First-principles data

* quartz (SiO2) [#154], Al_{Si}-Na_{i} complex, charge -1, spin 1/2, about C1 symmetry, nucleus: O with 1 Si at 1.65 Å, 1 Al at 1.72 Å and 1 Na at 2.19 Å, 1.65 Å from the atom with the most spin: DD-PBE0 on HSE06 geometries (remark: this charge is never the stable one) isotropic ¹⁷O HFCC -25.1 MHz, ¹⁷O dipolar hyperfine coupling T (A∥ = a_iso + 2T) -3.45 MHz, ¹⁷O nuclear quadrupole coupling e²Qq/h -4.58 MHz, atomic spin population (Voronoi partitioning) 0.024 electrons
* unsupported (101) nanosheet comprising 8 cationic layers of orthorhombic Pca21-Hf0.5Zr0.5O2, polar along c, Hf and Zr ordered in alternate layers, after adsorption of 1 HF on each face of the 37 Å² cell: r²SCAN on r²SCAN+rVV10 geometries (remark: not checked against measurements) energy of the parent bulk crystal relative to the bulk monoclinic (P21/c) phase 54.6 meV per cation
* amorphous In-Ga-Zn oxide (In:Ga:Zn = 1:1:2), O vacancy holding one H (charge 0; as H on metal; the missing O was bonded to 3 In and 1 Zn; nearest metals Zn at 1.9 Å, In at 2.0 Å, In at 2.3 Å, In at 2.6 Å and Zn at 3.7 Å): DFT-r2SCAN (remark: not checked against measurements; a learned potential made the glass; it may ionize in a larger cell; this form is never the stable one in HSE06) standard deviation of the complete electron paramagnetic resonance line shape from hyperfine coupling to indium, gallium and hydrogen nuclei 503.0 mT, rms width of the whole ESR spectrum from In, Ga and H hyperfine coupling with the dominant nucleus omitted 112.4 mT, fractional spin participation ratio in a supercell of approximately 160 atoms 0.058
* Ga substituting for Si near the SiO2/Al0.25Ga0.75N interfaces on both polar faces, 1.2 Å inside the a-SiO2 layer, measured from interface 2 with the N-face (000-1) of Al0.25Ga0.75N, site bonded to 1 N atoms and 3 O atoms: TASK (remark: one site in one model; shallow levels aren't counted; includes a wider rearrangement of the stack) charge state with minimum formation energy at the Al0.25Ga0.75N VBM 1 e, charge state with the lowest formation energy for EF at the CBM of Al0.25Ga0.75N -1 e
* β-Si3N4(0001) with surface densities of 6.0 nm⁻² for NH2 and 6.0 nm⁻² for NH, band of the N-H stretch of weakly hydrogen-bonded NH bonded to two Si (2 modes per cell) at the reacting site before the step Ru(chd)(CO)3 → Ru(chd)(CO)2* + CO (chd = 1,3-cyclohexadiene), A_cell = 1.5 nm²: r²SCAN+rVV10 (remark: such values missed their lab check in r2SCAN+rVV10; rough for a hydrogen-bonded group) anharmonic vibrational frequency in the Morse approximation 3222 cm^-1
* first-order saddle point on the gas-phase protolysis pathway from SnClF3 + HF to SnF4 + HCl, singlet reaction channel: ωB97X-D3(BJ) r_Sn–Cl (breaking bond) 2.54 Å, Mayer bond index of the breaking Sn···Cl bond 0.61, r_H–F (breaking bond) 1.25 Å, Mayer bond index of the breaking H···F bond 0.34, forming Sn–F bond length 2.04 Å, Mayer bond order between the bond-forming Sn and F atoms 0.53
* amorphous indium gallium zinc oxide with an atomic ratio of In:Ga:Zn = 10:1:1, In atom (bonded to 5 O; 3.86 Å from the defect) at interstitial H (charge -1; as a hydroxyl; nearest metals In at 2.7 Å, In at 2.8 Å, In at 2.8 Å, In at 3.0 Å and In at 3.0 Å): DFT-r2SCAN (remark: such values missed their lab check, which had only other elements; a learned potential made the glass; metals trap two of the electrons, and in HSE06 such forms are almost never as stable as charge +1; includes a lasting rearrangement of the glass) nuclear quadrupole interaction constant C_Q(¹¹⁵In) 231 MHz, asymmetry parameter η of the electric field gradient tensor 0.13
* cubic Al3Sc [#221], randomly distributed substitutional Ge on Al sites, concentration 8% on the aluminum sublattice, 5.8 per 100 sites overall: LDA on PBEsol geometries density of states at the Fermi level 0.37 states/(eV atom)